Computed values

When a tetragonal GaAlP2(1 1 2) slab (P-4m2) (top layer GaAlP2, then GaAlP2, from the bulk band edges) is calculated with DFT-HSE06, the electron affinity is 3.7 eV.
We ran DFT-HSE06 on the (011) surface of Na2CaP2O7 (P-1) (ending in Ca over 2 O, from the bulk band edges) and found that its electron affinity is -0.3 eV.
We ran DFT-HSE06 on a tetragonal La3Si6N11(1 1 1) slab (P4bm) (top layer La, then 2 N, from the bulk band edges) and found that its electron affinity is -0.2 eV.
We ran DFT-HSE06 on a hexagonal lanthanum indium oxide(10-11) slab (P6_3/mmc) (top layer a half-occupied layer of La, then 2 O, from the bulk band edges) and found that its electron affinity is 1.9 eV.
When a rhombohedral HgCd4S5(01-120) slab (R3m) (top layer HgCd4S5, then HgCd4S5, from the bulk band edges) is calculated with r2SCAN+rVV10, the electron affinity is 5.1 eV.
When a triclinic Nd2(C2O4)3·6H2O(0 0 1) slab (P-1) (top layer H, then CO, from the bulk band edges) is calculated with DFT-HSE06 (remark: 4f levels left out), the electron affinity is 1.3 eV.
We ran DFT-r2SCAN on a tetragonal NiScON(1 1 0) slab (P4/mmm) (top layer NiScON, then NiScON, from the bulk band edges) and found that its electron affinity is 3.1 eV.
When the (100) surface of Cs3BiO3 (P213) (ending in Cs2O over O, from the bulk band edges) is calculated with DFT-HSE06, the electron affinity is -0.2 eV.
We ran DFT-HSE06 on the (100) surface of YGaO3 (C2/c) (ending in Ga over O and 2 O, from the bulk band edges) and found that its electron affinity is 3.5 eV.
When a monoclinic dilithium naphthalenedicarboxylate(0 0 1) slab (P2_1/c) (top layer H, then O, from the bulk band edges) is calculated with DFT-HSE06, the electron affinity is 2.9 eV.
We ran DFT-r2SCAN on a monoclinic RbSbO2(0 1 0) slab (C2/c) (top layer Rb, then Sb, from the bulk band edges) and found that its electron affinity is 1.3 eV.
When a ullmannite-type BiIrS(1 1 0) slab (top layer S, then Ir, from the bulk band edges) is calculated with DFT-r2SCAN, the electron affinity is 4.1 eV.